First-principles data

Co2Pt2Ni3 in I4/mmm, (001) surface, 12.2 Å film by r2SCAN → net moment 0.94 μB/atom
(100) orthorhombic CdVO$_3$ surface in Pnma, no. 62, d$_{slab}$ = 14.3 Å by BEEF-vdW (remark: doubtful: it includes the strain energy of another functional's geometry) → surface energy 0.69 J/m2
trigonal Sc$_2$ZrN$_3$ in P$\bar{3}$m1, no. 164, Pb$_{\mathrm{Zr}}$ center, on 1 of 4 sublattice sites by r2SCAN → density of states within about 0.4 eV of the Fermi level 0.180 states/eV per atom
D03 Fe$_3$Ga by PBEsol+DMFT → largest lasting moment of a d shell in the paramagnet 2.352 μB, largest instantaneous moment of a d shell 2.629 μB
hexagonal Zr$_2$TiNbN$_4$ in P$\bar{6}$m2, no. 187 by PET-MAD-S 1.6 (machine-learned potential) → energy of formation -1.78 eV/atom
(010) monoclinic LaY$_2$ScO$_6$ surface in Cm, no. 8, d$_{slab}$ = 7.4 Å by PBEsol → surface energy 1.08 J/m2
(001) monoclinic NiAuSn$_4$ surface in P2$_1$/c, no. 14, d$_{slab}$ = 6.6 Å by HSE06 → work function 4.39 eV
trigonal Bi$_3$Te$_2$S in P$\bar{3}$m1, no. 164, W$_{\mathrm{Bi}}$ center (next to 3 S), x_W = 16.7% by optB88-vdW (remark: doubtful: the moment doesn't fit the electron count, so bands are partly filled on this k-mesh) → net spin moment of the cell 1.178 μB, largest spin moment on one atom 1.096 μB
monoclinic aluminum(III) oxide in P2$_1$/c, no. 14, P$_{\mathrm{O}}$ center (site 1 of 3), x_P = 4.17% by evGW0@r²SCAN (remark: doubtful) → calculated widest gap near the Fermi level 2.153 eV; vs lab value: undoped Al2O3 (α, R-3c): band gap = 8.8 eV (direct)
(100) orthorhombic Ag$_2$S$_3$ surface in Fdd2, no. 43, d$_{slab}$ = 12.0 Å by r²SCAN+D3(BJ)-ATM → electron affinity 4.40 eV
monoclinic ordered CdS$_{0.4}$Se$_{0.6}$ in C2, no. 5, neutral O$_{\mathrm{i}}$ center, calculated in a cell of 40 atoms by optB88-vdW → calculated widest gap near the Fermi level 0.398 eV, calculated gap between filled and empty levels 0.398 eV
tetragonal Ti$_2$MnFePt$_2$Al$_2$ in P$\bar{4}$m2, no. 115 by HSE06 → density of states within about 0.4 eV of the Fermi level 0.149 states/eV per atom, spin polarisation near the Fermi level 47.93 %, largest spin moment on one atom 1.957 μB
tetragonal CaCu$_2$Sb$_2$O$_4$Se$_2$ in I4/mmm, no. 139 by LDA → density of states within about 0.4 eV of the Fermi level 0.374 states/eV per atom
Li6Ac2AsP3 in Cm by HSE06 → bulk modulus 55 GPa
orthorhombic Mg$_2$AuZn$_3$ in Fmmm, no. 69 by PBEsol → density of states within about 0.4 eV of the Fermi level 0.276 states/eV per atom
(110) tetragonal NbW$_2$Si$_6$ surface in I4/mmm, no. 139, d$_{slab}$ = 4.5 Å by r2SCAN → surface energy 2.24 J/m2